Calculated properties

When Sr2Cu2CoO2S2 [I4/mmm] is calculated with DFT (r2SCAN), the heat of formation is -1.57 eV atom⁻¹.
We ran HSEsol on In₃₂Sb₂Te₁₅S₃₁ [P1, no. 1] and found that its calculated bandgap energy is 1.78 eV.
When the MnCoGe(112) surface [Pnma, no. 62] is calculated with DFT (r2SCAN), the γ_surf is 1.62 J/m2.
When PtAg₂ [Cmcm, no. 63] is calculated with r2SCAN+rVV10, the theoretical density is 14.01 g/cm3, the decomposition energy ΔEd (compound minus competing phases) is 58 meV per atom and the DOS at the Fermi level is 0.27 per eV per atom.
When La₂Bi₃Ga₃O₁₂ [P6₃, no. 173] is calculated with hybrid DFT (HSE06), the heat of formation is -2.05 eV atom⁻¹.
We ran r2SCAN+D3 on Ti₂PTeS [R3m, no. 160] and found that its compression modulus is 55 GPa.
We ran DFT (r2SCAN) on LiSn₄Se₈ [R3m, no. 160] and found that its theoretical density is 5.41 g/cm3, its decomposition energy ΔEd (compound minus competing phases) is 19 meV per atom, its cohesive energy (E_coh) is 3.21 eV atom⁻¹ and its DOS at the Fermi level is 0.14 per eV per atom.
When gallium trichloride [C2/m, no. 12] is calculated with optB86b-vdW, the magnetization M is 0.00 μ_B/atom.
We ran DFT-PBEsol on RuSn4Te2 [P-3m1] and found that its magnetization M is 0.00 μ_B/atom.
We ran r2SCAN+rVV10 on Y₂SeS₂ [C2/c, no. 15] and found that its shear modulus is 26 GPa and its Young's modulus is 70 GPa.
When CaReB₄ [Pbam, no. 55] is calculated with DFT (r2SCAN), the shear modulus is 193 GPa and the Young's modulus is 443 GPa.
We ran HSE06 with spin-orbit coupling where it matters, averaged at 300 K, over all directions on Mg₆As₃P [Ia-3, no. 206] (carriers: holes) and found that its average hole effective mass (HSE06) is 1.29 mₑ.
We ran r2SCAN+D4 on GeSeS [P-1, no. 2] and found that its compression modulus is 15 GPa.
We ran hybrid DFT (HSE06) on YLF [I4₁/a, no. 88] and found that its calculated bandgap energy is 10.33 eV. When LiYF4 (I41/a) is measured, the band gap is 10.48 eV.
When KSmP2S6 [P21] is calculated with DFT (r2SCAN), the V/N is 24.4 Å3/atom.
We ran r2SCAN+U+rVV10 on the nickel hexafluorosilicate(01-12) surface [R-3, no. 148] and found that its ionization potential is 9.79 eV.
When A15 W3Si [Pm-3n] is calculated with DFT (r2SCAN), the heat of formation is -0.05 eV atom⁻¹.
When Ba2ZnH6 [P-3m1] is calculated with r2SCAN+rVV10, the shear modulus is 35 GPa and the Young's modulus is 84 GPa.
We ran r2SCAN+rVV10 on Hf6Sn2C5 [R-3m] and found that its magnetization M is 0.00 μ_B/atom.
When the Sr₃GeN₃(01-12) surface [R-3, no. 148] is calculated with DFT (r2SCAN), the γ_surf is 0.75 J/m2.
When the Ta₂SiC(10-12) surface [P6₃/mmc, no. 194] is calculated with DFT (r2SCAN), the work function φ is 4.03 eV.
We ran r2SCAN+rVV10 on Hf3Zr3O10Se2 [Pc] and found that its magnetization M is 0.00 μ_B/atom.
When Hf₂TaBi [P4/nmm, no. 129] is calculated with DFT (r2SCAN), the heat of formation is -0.02 eV atom⁻¹.
When TiCoGa [P-62m, no. 189] is calculated with DFT (r2SCAN), the theoretical density is 7.27 g/cm3, the decomposition energy ΔEd (compound minus competing phases) is 47 meV per atom, the cohesive energy (E_coh) is 4.55 eV atom⁻¹ and the DOS at the Fermi level is 0.51 per eV per atom.
We ran DFT (r2SCAN) on beta-aluminum titanate [Cmcm, no. 63] and found that its compression modulus is 203 GPa.
We ran DFT (r2SCAN) on Nb₃Re₂Sn₂ [I4/mmm, no. 139] and found that its heat of formation is -0.06 eV atom⁻¹.
When the (001) surface of WMoSeS3 [Pnma] is calculated with DFT (r2SCAN), the γ_surf is 0.04 J/m2.
When Y₄ScPt₃ [I4/mcm, no. 140] is calculated with DFT (r2SCAN), the heat of formation is -1.06 eV atom⁻¹.
When the Na₂ZrSnS₄(011) surface [P2/c, no. 13] is calculated with r2SCAN+rVV10, the γ_surf is 0.47 J/m2.
When Ta₇Nb₂Au₄C₆ [P2/m, no. 10] is calculated with DFT (r2SCAN), the theoretical density is 14.56 g/cm3, the decomposition energy ΔEd (compound minus competing phases) is 15 meV per atom and the cohesive energy (E_coh) is 7.24 eV atom⁻¹.
We ran hybrid DFT (HSE06) on Na₃YI₂Br₄ [P2₁/c, no. 14] and found that its calculated bandgap energy is 4.39 eV.
We ran hybrid DFT (HSE06) on calcium magnesium oxide [R-3m, no. 166] and found that its calculated direct gap Eg^dir is 6.09 eV.